Simulation summary

[r2SCAN] Y₄Rh₇Sb₆ (space group No. 229): theoretical density = 8.97 g/cm^3, formation energy ΔEcp relative to the most competing phases = -33 meV atom⁻¹, cohesion energy = 5.07 eV atom⁻¹, DOS(EF) = 0.47 per eV per atom